Computed values

At the DFT (r2SCAN) level, a (120)-oriented bismuth trioxide surface [Pccn] shows a surface energy σ of 0.32 J m-2. According to DFT (r2SCAN), the (10-12) surface of LiNi5Si3 [P63/mcm] (no spin) has a surface energy σ of 1.52 J m-2. According to DFT (r2SCAN), a (100)-oriented Eu3CdO surface [Pm-3m] has a surface energy σ of 0.62 J m-2. According to r2SCAN+rVV10, a (001)-oriented MgAsSe3 surface [C2/m] has a surface energy σ of 0.13 J m-2.